Calculated properties

HfSeO, free-standing 2D crystal
functional: r2SCAN
remark: doubtful
conduction band minimum below the vacuum level: 2.29 eV

SnGeSe₄, free-standing 2D crystal
functional: HSE06+D3(BJ)
conduction band minimum below the vacuum level: 5.45 eV

SnSe₂, free-standing 2D crystal, uniaxially strained in-plane by +2.4%, normal to a shortest lattice vector, remaining dimensions unchanged
functional: r2SCAN
conduction band minimum below the vacuum level: 5.43 eV

SnZnTe₂, free-standing 2D crystal, biaxially strained in plane by +3%
functional: LAK
remark: doubtful
conduction band minimum below the vacuum level: 4.71 eV

BiSBr, free-standing 2D crystal
functional: r2SCAN
conduction band minimum below the vacuum level: 5.00 eV

SnI₂, free-standing 2D crystal
functional: HSE06
conduction band minimum below the vacuum level: 3.78 eV

WS₂, free-standing 2D crystal
functional: PBEsol
conduction band minimum below the vacuum level: 3.80 eV

TlI, free-standing 2D crystal
functional: LDA
conduction band minimum below the vacuum level: 2.84 eV

ZrPtS₄, free-standing 2D crystal, +2% in-plane uniaxial strain perpendicular to the shortest lattice vector
functional: HSE06@PBE
conduction band minimum below the vacuum level: 4.93 eV

GeSe, free-standing 2D crystal, biaxially strained in plane by -3%
functional: PBEsol
conduction band minimum below the vacuum level: 3.36 eV

HfPt₃Se₈, free-standing 2D crystal
functional: PBE
conduction band minimum below the vacuum level: 4.68 eV

WMoSe4, sheet
functional: rev-vdW-DF2
conduction band minimum below the vacuum level: 3.93 eV